Task: estimate the r2SCAN shifted to the HSE06 gap result for monoclinic PbTaF₇ (space group P2₁/m, No. 11).
Answer: direct absorption onset at α = 1 μm⁻¹ 6.97 eV, theoretical absorption onset relative to the band gap 0.16 eV, direct absorption onset at α = 10 μm⁻¹ 7.13 eV, direct contribution to the absorption coefficient at 589 nm 0.00 per μm and theoretical maximum power conversion efficiency of a 0.5 μm thick solar cell from direct absorption 0.0 %

Task: estimate the r2SCAN meta-GGA result for orthorhombic TaW₅ (space group Cmmm, No. 65).
Answer: EFG Vzz (Ta) -1.20 ×10²¹ V/m², EFG asymmetry parameter η at the Ta site 0.31, Ta quadrupolar coupling constant CQ (absolute value) 92.1 MHz and position of the highest-frequency peak in the tantalum NQR spectrum 19.5 MHz